At the Stillinger-Weber (force field) level, ordered Cd0.8Hg0.2Se [Imm2] shows a θ_D^el of 233.3 K.

At the PET-MAD-S 1.6 (machine-learned potential) level, ordered In0.25Al0.75As0.5Sb0.5 [Pmm2] shows a θ_D^el of 282.0 K.

According to PET-MAD-S 1.6 (machine-learned potential), GaAl2AsSb2 [Imm2] has a θ_D^el of 290.5 K.

At the SevenNet-0 (machine-learned potential) level, Na4TaNb3O12 [Im-3m] shows a θ_D^el of 626.4 K.

According to PET-OMAD-S (machine-learned potential), Lu3Pt3In2Sn [Amm2] has a θ_D^el of 215.8 K.

At the MACE-MPA-0 (machine-learned potential) level, YScAlN3 [P2/m] shows a θ_D^el of 695.4 K.

At the GGA-PBE level, Ta2MoCo [Fm-3m] shows a θ_D^el of 346.2 K.

At the GGA-PBE level, Cd3PbSe4 [Pm-3m] shows a θ_D^el of 217.1 K.

According to PET-OMat-S (machine-learned potential), InGaAlP3 [Cm] has a θ_D^el of 386.8 K.

According to MACE-MPA-0 (machine-learned potential), KH2OBr2Cl [Pc] has a θ_D^el of 111.7 K.

According to PET-OMat-S (machine-learned potential), ThFeB4 [Cmmm] has a θ_D^el of 649.4 K.

According to revPBE, ordered Sr0.5Ca0.5SnO3 [Fm-3m] has a θ_D^el of 536.3 K.

According to WC, ordered PbSe0.25S0.75 [Pm-3m] has a θ_D^el of 227.5 K.

According to vdW-DF-cx, Na4BrF3 [Pm-3m] has a θ_D^el of 343.4 K.

According to GGA-PBE, BaCa5 [C2/m] has a θ_D^el of 175.3 K.

According to GGA-PBEsol, ThPd [Pnma] has a θ_D^el of 157.0 K.

According to SevenNet-0 (machine-learned potential), Sr5Sb2PO12 [P-1] has a θ_D^el of 421.0 K.

According to MACE-MPA-0 (machine-learned potential), HfGeSi2O8 [P21] has a θ_D^el of 292.2 K.

At the MACE-MPA-0 (machine-learned potential) level, BaSrTiSnO6 [Pmmm] shows a θ_D^el of 532.0 K.

According to MACE-MPA-0 (machine-learned potential), CdSnSi2O7 [C2] has a θ_D^el of 507.2 K.

According to GGA-PBEsol, ordered K0.5Na0.5Ta0.5Nb0.5O3 [Pmmm] has a θ_D^el of 640.3 K.

According to MACE-MPA-0 (machine-learned potential), LuScGa2O6 [P-3m1] has a θ_D^el of 511.5 K.

At the r²SCAN level, ordered TaNSe0.5S0.5 [P4mm] shows a θ_D^el of 352.9 K.

According to PBE+U, ordered Ba0.5Sr0.5Zr0.5Ti0.5O3 [F-43m] has a θ_D^el of 570.5 K.

At the MACE-MPA-0 (machine-learned potential) level, ordered CdSe0.75S0.25 [P-43m] shows a θ_D^el of 174.5 K.

At the r²SCAN level, zinc blende Sn0.5Si0.5 shows a θ_D^el of 332.7 K.

At the r²SCAN level, Al2CoRu [P4/mmm] shows a θ_D^el of 616.1 K.

At the MACE-MPA-0 (machine-learned potential) level, NaAg3Ge2S6 [P1] shows a θ_D^el of 191.5 K.

According to GGA-PBE, CaEu [P-6m2] has a θ_D^el of 140.2 K.

At the MACE-MPA-0 (machine-learned potential) level, LaYO2H2 [P4/nmm] shows a θ_D^el of 461.6 K.

At the PET-OMAD-S (machine-learned potential) level, ordered MgSn0.5Si0.5N2 [Pc] shows a θ_D^el of 610.7 K.

At the GGA-PBEsol level, Al2InGa3Sb6 [P31m] (remark: doubtful: the k-mesh, or the interpolation on it, may be too coarse) shows a θ_D^el of 229.7 K.